Computed values

Within binary-encounter-Bethe (BEB) theory on G0W0 levels//ωB97X-D3(BJ), gaseous TiCl3(OEt) (name: trichloro(ethoxo)titanium) (remark: not checked against measurements) is found to have an electron-impact ionization rate constant (Maxwellian EEDF, T_e = 2 eV) of 3.3e-16 m³/s, an electron-impact ionization rate constant (Maxwellian EEDF, T_e = 3 eV) of 3.3e-15 m³/s, an electron-impact ionization rate constant (Maxwellian EEDF, T_e = 5 eV) of 2.5e-14 m³/s and an electron-impact ionization rate constant (Maxwellian EEDF, T_e = 10 eV) of 1.4e-13 m³/s.
Within binary-encounter-Bethe (BEB) theory on G0W0 levels//ωB97X-D3(BJ), gaseous As(OH)(OiPr)2 (name: hydroxydiisopropoxyarsine) (remark: not checked against measurements) is found to have an electron-impact ionization rate constant (Maxwellian EEDF, T_e = 2 eV) of 4.1e-16 m³/s, an electron-impact ionization rate constant (Maxwellian EEDF, T_e = 3 eV) of 3.9e-15 m³/s, an electron-impact ionization rate constant (Maxwellian EEDF, T_e = 5 eV) of 2.9e-14 m³/s and an electron-impact ionization rate constant (Maxwellian EEDF, T_e = 10 eV) of 1.7e-13 m³/s.
gaseous Mo(PF3)3 (name: tris(trifluorophosphine)molybdenum) was studied in binary-encounter-Bethe (BEB) theory on G0W0 levels//ωB97X-D3(BJ) (remark: not checked against measurements), where its electron-impact ionization rate constant (Maxwellian EEDF, T_e = 2 eV) equals 6.9e-16 m³/s, its electron-impact ionization rate constant (Maxwellian EEDF, T_e = 3 eV) equals 4.5e-15 m³/s, its electron-impact ionization rate constant (Maxwellian EEDF, T_e = 5 eV) equals 2.7e-14 m³/s and its electron-impact ionization rate constant (Maxwellian EEDF, T_e = 10 eV) equals 1.4e-13 m³/s.
gaseous Ga(SiCl3)Cl2 (name: dichloro(trichlorosilyl)gallium) was studied in binary-encounter-Bethe (BEB) theory on G0W0 levels//ωB97X-D3(BJ) (remark: not checked against measurements), where its electron-impact ionization rate constant (Maxwellian EEDF, T_e = 2 eV) equals 3.5e-16 m³/s, its electron-impact ionization rate constant (Maxwellian EEDF, T_e = 3 eV) equals 3.6e-15 m³/s, its electron-impact ionization rate constant (Maxwellian EEDF, T_e = 5 eV) equals 2.7e-14 m³/s and its electron-impact ionization rate constant (Maxwellian EEDF, T_e = 10 eV) equals 1.5e-13 m³/s.